First-principles data

[r²SCAN] Sc5Rh2Al4 (space group Pbam): formation energy per atom = -0.72 eV per atom
[r²SCAN] Hf2Cr3Si (space group R-3m): formation energy per atom = -0.19 eV per atom
[r²SCAN+rVV10] C20H12FeN8Pt (space group P-1): formation energy per atom = 0.08 eV per atom
[r²SCAN] La2MgAg4Al3 (space group P-4m2): formation energy per atom = -0.34 eV per atom
[r²SCAN] potassium metaphosphate (space group Pnma): formation energy per atom = -2.44 eV per atom; vs experiment: KPO3 (monoclinic, P21/c): formation enthalpy = -1246 kJ/mol
[r²SCAN] Ba2Al3O6F (space group P-1): formation energy per atom = -3.43 eV per atom
[r²SCAN+U+rVV10] CuCo2Br6 (space group C2/c): formation energy per atom = -0.51 eV per atom
[r²SCAN+rVV10] Rb2DyAcSe4 (space group P2/m): formation energy per atom = -2.04 eV per atom
[r²SCAN] PuHfF7 (space group P2_1): formation energy per atom = -4.08 eV per atom
[r²SCAN] Zr5VRu4 (space group P4/mmm): formation energy per atom = -0.58 eV per atom
[r²SCAN] Mg4N2S (space group Cmcm): formation energy per atom = -1.03 eV per atom
[r²SCAN+U] GaVO3 (space group Pnma): formation energy per atom = -2.25 eV per atom